Calculated properties

HSE predicts that Co4SnS8 in F-43m has a calculated E_gap of 1.44 eV.
r²SCAN+rVV10 gives tetragonal Al3NaGe in No. 129 a mean surface energy of the equilibrium morphology of 0.62 J m⁻², a percentage of total facet area from the dominant form in the equilibrium morphology of 47 %, an equilibrium crystal shape (ECS) flatness of 2.24, an elongation of the Wulff shape of 1, a sphericity of the Wulff shape of 0.85 and a formation energy at a particle size of 5 nm of -0.002 eV atom⁻¹.
r²SCAN predicts that orthorhombic ZnRb2O2 in No. 72 has a modulus of rigidity of 12 GPa and a tensile modulus of 34 GPa.
DD-r²SCANH with spin-orbit coupling predicts that triclinic GaInCd2Ge2N6 in No. 1 has an Eg^dir − Eg (DD-r2SCANH) of 0.00 eV.
r²SCAN gives a (11-22) slab of hexagonal Sn3Ni5Li in No. 182 a surface energy σ of 1.15 J m⁻².
r²SCAN, averaged at 300 K, over all directions predicts that tetragonal SnSrF6 in No. 84 has an average hole effective mass of 7.63 m₀.
r²SCAN predicts that Zn5O4F2 in Cm has an electronic part of the relative permittivity at the r²SCAN level of 3.56.
r²SCAN+rVV10 gives monoclinic RuSnTe in No. 14 a V/N of 21.6 Å3/atom.
r²SCAN gives orthorhombic Sc3CuO6 in No. 73 a modulus of rigidity of 79 GPa and a tensile modulus of 204 GPa.
r²SCAN+U+rVV10 predicts that a (110) slab of orthorhombic ReMoKO7 in No. 36 has a surface energy σ of 0.46 J m⁻².
TASK gives cubic ZrBa6O8 in No. 225 a calculated direct–fundamental bandgap difference (TASK) of 0.00 eV.
r²SCAN gives tetragonal Ba4SiTe2 in No. 122 a total magnetic moment per atom of 0.00 μB per atom.
r²SCAN gives tetragonal RuNa4H6 in No. 128 a total magnetic moment per atom of 0.00 μB per atom.
r²SCAN+rVV10 gives orthorhombic Be4HgTe5 in No. 21 a calculated smallest direct gap of 1.55 eV.
HSE gives NaCaSb in Pnma a calculated smallest direct gap of 1.85 eV and a calculated band-gap energy (incl. SOC) of 1.56 eV.
HSE predicts that orthorhombic SnMgAs2 in No. 33 has a calculated E_gap of 1.38 eV.
r²SCANh gives triclinic Sn6TiGa16NiO40 in No. 1 a V/N of 11.6 Å3/atom.
r²SCAN predicts that a neutral Be vacancy in Li6Be2O5 in P-1 (Be-rich) has an E_form of 7.47 eV.
r²SCAN gives triclinic Sn15AuCsTe15 in No. 1 a crystallographic density Dx of 6.22 g cm⁻³, a decomposition energy ΔEd (compound minus competing phases) of 43 meV per atom and a cohesion energy of 2.99 eV atom⁻¹.
r²SCAN+rVV10 predicts that V9Te8 in P1 has a bulk modulus of 50 GPa.
r²SCAN gives a (312) slab of orthorhombic Ga3Ta2Zr3C in No. 63 an electron work function of 3.77 eV.
r²SCAN predicts that a (210) slab of cubic double perovskite NbYBa2O6 has a surface energy σ of 1.30 J m⁻².
r²SCAN+rVV10 predicts that tetragonal AlGaK2Te4 in No. 121 has a hydrogenic donor binding energy of 58.6 meV, an aB* of a hydrogen-like donor of 13.5 Å and an effective static dielectric constant seen by a point charge of 9.2.
r²SCAN+U predicts that monoclinic Ni2Cu2TeO6 in No. 12 has a ΔHf of -1.04 eV atom⁻¹.